[ωB97M-V/SMD//B3LYP-D4 with no outer waters] the aqueous equilibrium [Sn(HO2)(OH)5]²⁻ + H2O2 ⇌ [Sn(HO2)2(OH)4]²⁻ + H2O, ligand, in any protonation state: peroxide (remark: not checked against measurements, and ωB97M-V/SMD's mean absolute error on binding constants is 8.1 log units): log K at 25 °C = 1.8, standard Gibbs free energy of reaction at 25 °C = -10.2 kJ mol⁻¹
[GGA-PBEsol] antipolar Pbca-HfO₂ with 6.25% of the host cations replaced by indium and 6.25% by tantalum, stress-free, Hf₂₈In₂Ta₂O₆₄ SQS supercell, one configuration (remark: not checked against measurements): smallest pseudocubic lattice constant = 4.989 Å, intermediate pseudo-cubic cell parameter = 5.047 Å, pseudocubic long-axis length = 5.215 Å
[r²SCAN] silicon (Si), pair made of N in an interstitial position and Sn at a substitutional site, charge 0, Cs symmetry, local vibrational mode: the 3rd highest of 3, mostly of atoms other than the defect's N: greater of the fractional contributions to the mode kinetic energy from the 2 Si neighbours 1.76 Å away from the N of the defect = 0.37, kinetic energy fraction of the mode localized on the smaller contributor of the 2 Si neighbors at 1.76 Å from the defect N = 0.26, fraction of the mode's kinetic energy on a Si atom 1.73 Å from the defect's N atom = 0.15
[optB88-vdW//r2SCAN+rVV10] bare Mo(110), reaction Ru(tmm)(CO)3 → C7H5O3Ru* + H* (by C-H scission; Ru(tmm)(CO)3 = tricarbonyl(trimethylenemethane)ruthenium) at a full inhibitor layer of pyridine (bound by pyridine → C5H4N* + ½ H2; 4.6 per nm²), less one molecule per cell,, 1.54 nm² cell (remark: not checked against measurements; the inhibitors move aside, over an unknown barrier): TS energy relative to separated reactants = 0.64 eV, activation energy E_a referenced to the adsorbed state = 1.28 eV, shift of the transition-state energy by the inhibitor, inhibited less uninhibited surface, each at its best site = 4.93 eV, adsorbed-product state energy with respect to the isolated reactants = -0.59 eV